| Formula | Symmetry | Case | Functional | Remark | Result |
|---|---|---|---|---|---|
| H3O⁺-mediated Si–C bond hydrolysis in Si(OH)3–CH3 (low-k SiCOH cluster model) in aqueous solution | - | with 6 extra water molecules treated explicitly, 1 mol L⁻¹ etchant, via a dissociative pathway | B3LYP-D4/C-PCM | this method missed its lab check; probably too high, as the hydronium must stay beside the bond | rise in G at 25 °C evaluated between the same two points as the ωB97M-V barrier 168.1 kJ mol⁻¹ |
| O vacancy occupied by a single H atom in amorphous In-Ga-Mg-O (In:Ga:Mg = 1:1:1) | - | - | HSE06 (relaxed in HSE06) | a learned potential made the glass; not checked against measurements | site-to-site spread (SD) of the lowest single-jump barrier, metal-site H to OH, q = +1 0.29 eV; spread (1σ) over sites in the smallest single-hop diffusion barrier of H among the cations, charge state +1 0.64 eV |
| amorphous multicomponent oxide with In, Ga and Zn cations in a mole ratio of 2:1:3 | - | O atom (bonded to 2 In and 2 Zn; 3.16 Å from the defect) at interstitial H (charge -1; as a hydroxyl; nearest metals Zn at 2.4 Å, Ga at 2.4 Å, Zn at 2.4 Å, Zn at 2.7 Å and Ga at 3.1 Å) | HSE06 on r2SCAN geometries | such values missed their lab check; a learned potential made the glass; it may ionize in a larger cell; metals trap two of the electrons, and in HSE06 such forms are almost never as stable as charge +1 | ¹⁷O quadrupole coupling constant (C_Q) 1.59 MHz |
| the second transition state in the aqueous oxidation of the Si-H bond of Si(SiH3)2(OH)-H (a cluster model of silicon) by H2O2 | - | 3 further explicit waters, etchant at 1 mol/L, multistep oxidation; at this point: H-O forms, Si-H breaks, O-O breaks and H transfer | B3LYP-D4/C-PCM | - | Si–H distance to the leaving group 1.611 angstrom; imaginary frequency (absolute value) 587 cm-1 |
| freestanding HfO2 membrane with (211) faces and 5 cation layers, derived from the antipolar orthorhombic Pbca polymorph | - | each surface loses 4 O per 89 Å² cell and gains 2 F per O lost, hkl referred to a 10.0 × 5.2 × 5.0 Å cell | r2SCAN+rVV10 | not checked against measurements | cation Bader charge averaged over cation layer 1 on both sides (layer 1 = outermost) 2.69 e; cation Bader charge averaged over cation layer 2 on both sides (layer 1 = outermost) 2.67 e; cation Bader charge averaged over cation layer 3 on both sides (layer 1 = outermost) 2.66 e |
| shorted capacitor of tetragonal (P4mm) BaTiO3 (001) on SrO-ended SrRuO3(001) and under Ir(001) | - | slab of 17 cation planes, TiO2-terminated, cubic perovskite SrRuO3 and fcc Ir strained to fit the film, sharp single-domain model, P directed toward the bottom interface | r2SCAN+rVV10 | the same calculation in HSE06 missed its lab check; sensitive to spin; a band edge is near the Fermi level in r2SCAN+rVV10, so carriers may spill into the film | electron Schottky barrier height with polarization pointing away from the interface 0.44 eV; conduction-band offset from the electrode Fermi level (P toward the interface) 0.17 eV; Φp (P pointing away from the interface) 1.79 eV; Schottky barrier for holes ΦBp (P toward the contact) 2.05 eV |
| CO2 adsorbed on Ir(211) precovered with 5.5 O per nm² | - | 1.09 nm² cell | rev-vdW-DF2 | - | net charge of the adsorbed species by Bader analysis -0.03 e; ΔΦ (after minus before adsorption) -0.09 eV; highest harmonic vibrational frequency of the adsorbate 2324 cm-1 |
| gaseous GeCl3(NC4H8) | - | name: trichloro(pyrrolidino)germane | G0W0@ωB97X-D3(BJ)//ωB97X-D3(BJ) | - | vertical ionization energy from occupied level 7 (counted from the HOMO, degenerate levels as one) 12.7 eV; vertical ionization energy from occupied level 8 (counted from the HOMO, degenerate levels as one) 13.4 eV; vertical ionization energy from occupied level 9 (counted from the HOMO, degenerate levels as one) 13.6 eV; vertical ionization energy from occupied level 10 (counted from the HOMO, degenerate levels as one) 14.0 eV; vertical ionization energy from occupied level 11 (counted from the HOMO, degenerate levels as one) 14.4 eV; vertical ionization energy from occupied level 12 (counted from the HOMO, degenerate levels as one) 14.7 eV |
| Ti3SiC2 (titanium silicon carbide) | P6_3/mmc | carbon-site cadmium | RPBE on r2SCAN geometries | not checked against measurements | defect formation energy of dissolved Cd, carbon chemical potential from diamond, Cd from its bulk 7.15 eV |
| the aqueous cleavage of the Mo-O bond of MoO2(OH)-OMoO2OH (a cluster model of MoO3) by water | - | no further explicit waters, etchant at 1 mol/L, hydrolysis | ωB97M-V/SMD//B3LYP-D4 | this method missed its lab check; the change with temperature is unreliable; the metal has fewer neighbors than in many solids, so may react far more easily than its film; the metal may hold too few waters; ωB97M-V's barriers on metals are below measured ones; forms with a further bridge, which can be much lower, were left out | effective activation Gibbs energy at 80 °C (maximum rise above the lowest preceding minimum, reactants included) 38.0 kJ mol⁻¹; log10 of the reaction rate per bond in 1/s from the Eyring equation for pure water at 80 °C 7.2; effective activation Gibbs energy at 160 °C (maximum rise above the lowest preceding minimum, reactants included) 46.0 kJ mol⁻¹; log10 of the reaction rate per bond in 1/s from the Eyring equation for pure water at 160 °C 7.4 |
| SiH2F* dissociation to SiH2* + F* on the CoSi2(110) surface exposing both Co and Si | - | - | rev-vdW-DF2 | not checked against measurements | energy of reaction with all species adsorbed separately 0.22 eV |
| amorphous Al2O3 film on amorphous InGa3Zn2O8 | - | O atom (bonded to 1 Al at 1.84 Å and 2 Ga at 1.84 to 1.94 Å; 0.5 Å into the amorphous Al2O3 from the interface) in a stack | PBEsol ΔSCF on HSE06 geometries | atoms' shifts narrowly missed their lab check; one small model of the interface | EB − ⟨EB⟩ for O 1s (average taken inside the amorphous Al2O3) 0.03 eV; initial-state (IS) term of the O 1s core-level shift (CLS) with the mean line inside the amorphous Al2O3 taken as zero 0.65 eV; core-hole screening contribution to the O 1s shift with respect to the average line in the interior of the amorphous Al2O3 -0.62 eV |
| amorphous ternary oxide containing indium and zinc in a mole ratio of 2 to 1 | - | Zn atom (bonded to 4 O; 3.54 Å from the defect) at an O vacancy (charge 0; the missing O was bonded to 1 In and 2 Zn; nearest metals Zn at 1.7 Å, In at 1.8 Å, Zn at 2.4 Å, In at 3.5 Å and In at 3.5 Å) | HSE06 on r2SCAN geometries | such values missed their lab check; a learned potential made the glass; includes a lasting rearrangement of the glass | ⁶⁷Zn quadrupole coupling C_Q (eQV_zz/h) 17.1 MHz |
| cation-codoped polar orthorhombic ZrO2 containing Sr (6.25% of cation sites) and Ta (12.5% of cation sites) | - | cell relaxed to zero stress, single Zr26Ta4Sr2O64 SQS, all units switched together via the tetragonal structure | DFT-PBEsol | not checked against measurements; the tetragonal structure is distorted | energy difference between the reversed and initial states at fixed dopant positions -11.9 meV per formula unit; spontaneous polarization Ps (half the switched charge along c) 50.6 μC/cm² |
| gaseous c-C4F6 | - | name: hexafluorocyclobutene | binary-encounter-Bethe (BEB) theory on G0W0 levels//ωB97X-D3(BJ) | not checked against measurements | position of the maximum in the electron ionisation cross-section 112 eV |
| InP | F-43m | interstitial Li at the coherent twin boundary on (111), a rotation twin, charge +1, relative to its lowest site in the bulk on the polar fault's lower-energy side | PBEsol on rescaled r2SCAN geometries (VASP) | not checked against measurements; uncertain by about 0.005 eV from the potential step across the fault | site energy E_site for a position adjacent to 4 P and offset 3.0 Å from the middle of the fault toward the anion-polar face 0.005 eV; site energy at 3.9 Å from the fault center toward the cation face, next to 4 P -0.005 eV |